Calculated properties

We ran an optimally tuned hybrid (PBE-based, with a spin-orbit correction) on orthorhombic Sb$_{2}$Se$_{3}$ and found that its calculated optimally tuned hybrid-functional separation between the lowest direct gap and the fundamental gap is 0.04 eV.
We ran r2SCAN on Ca2Fe7O11 (C2/m) and found that its elastic shear modulus is 78 GPa and its elastic modulus is 205 GPa.
We ran r2SCAN on CaBi$_{2}$Te$_{4}$ (No. 166) and found that its bulk modulus is 22 GPa.
We ran r2SCAN on GdAl$_{3}$ (No. 194) and found that its theoretical density is 4.97 g/cm^3, its ΔE vs. competing phases is -22 meV/atom, its cohesive energy (E$_{coh}$) is 4.15 eV/atom and its Fermi-level density of states is 0.31 per eV per atom. In the lab, GdAl3 (P63/mmc) shows a density of 4.96 g/cm³ (hexagonal).
We ran r2SCAN on a dilute Br solute in TiNb3C4 (Cmmm) and found that its enthalpy of solution of Br substituting for C is 3.42 eV, its ΔH$_{sol}$(Br on C site) at saturation is 4.66 eV and its volume change per Br atom substituting for C is 15.5 Å^3.
When KLi$_{3}$SiO$_{4}$ (No. 87) is calculated with r2SCAN, the theoretical density is 2.59 g/cm^3, the ΔE vs. competing phases is 13 meV/atom and the cohesive energy (E$_{coh}$) is 4.89 eV/atom.
When LiInSi2O6 (C2/c) (gap: HSE06, wavelength: 589, thickness: 500) is calculated with an independent-particle absorption spectrum (r2SCAN, shifted to HSE06's gap), the calculated absorption onset offset E$_{onset}$ − E$_{g}$ is 0.23 eV, the 589 nm refractive index is 1.68 and the optical birefringence at 589 nm is 0.022.
When the (100) face of Ta$_{3}$Co (No. 223) is calculated with r2SCAN, the vacuum work function is 4.1 eV.
We ran r2SCAN on a neutral O vacancy in 4H-BaRhO3 (P63/mmc) (O-rich) and found that its ΔE$_{f}$ is 2.3 eV.
When Zn$_{2}$Sn$_{2}$AsP$_{3}$ (No. 5) is calculated with HSE06, the p-type Fermi surface complexity factor calculated with the HSE06 hybrid functional is 1.3, the m$_{h}$* in the lightest direction (HSE06) is 0.27 m0, the HSE06-calculated hole mass m$_{h}$ along the highest-mass direction is 0.82 m0, the minimum same-k energy spacing between the topmost valence band and the next near the valence band maximum in HSE06 is 0.04 eV, the assured valence-band Fermi surface complexity factor N$_{v}$*K* from HSE06 is 1.3 and the assured DOS mass m$_{d}$* for holes from HSE06 is 0.48 m0.
When the (02-21) surface of Ti7Sn4 (R-3m) is calculated with r2SCAN (remark: on (02−21), O next to Ti, H to Sn and Ti), the final-state energy for H$_{2}$O dissociation onto adjacent sites (r2SCAN) is -2.03 eV.
We ran HSE06+D3 on BiSbTeSe$_{2}$ (No. 160) and found that its net magnetization is 0.0 μB/atom.
We ran r2SCAN+rVV10 on the (10$\bar{1}$) face of Cd$_{3}$(AsO$_{4}$)$_{2}$ (No. 14) and found that its surface energy γ is 0.8 J/m2.
When MnSc$_{8}$Al$_{7}$F$_{48}$ (No. 2) is calculated with r2SCAN (remark: the magnetic order is undecided), the net magnetization is 0.1 μB/atom.
We ran r2SCAN+rVV10 on ThReB$_{4}$ (No. 65) and found that its calculated band gap E$_{g}$ is 0.0 eV.
We ran r2SCAN+rVV10 on CaMn$_{2}$F$_{6}$ (No. 136) and found that its mean atomic volume is 14 Å³ per atom.
When BaSrPrNbO$_{6}$ (No. 2) is calculated with HSEsol, the mean atomic volume is 15 Å³ per atom.
When the (001) face of Pd$_{6}$CuTe (No. 12) is calculated with r2SCAN, the vacuum work function is 4.7 eV.
We ran PBEsol on the (110) face of Zr$_{4}$PdCd (No. 123) and found that its surface energy γ is 1.8 J/m2.
When the (10-10) surface of Y3In (P63/mmc) is calculated with PBEsol, the vacuum work function is 3.6 eV.
We ran r2SCAN on Rb$_{4}$TlBi(IO$_{3}$)$_{10}$ (No. 5) and found that its mean atomic volume is 17 Å³ per atom.
When interstitial K in ZnBe3O4 (I-42m) is calculated with r2SCAN (remark: with one Be atom pushed out of its site, may include the filling of a band), the E$_{b}$ of one added K atom is -7.39 eV and the single-K insertion potential is -7.39 V.
When the (112) surface of MnAl3 (I4/mmm) is calculated with r2SCAN, the ΔE_Cl* (r2SCAN) is -1.02 eV.
When Fe$_{7}$Ge$_{3}$ (No. 166) is calculated with r2SCAN+rVV10, the net magnetization is 1.7 μB/atom.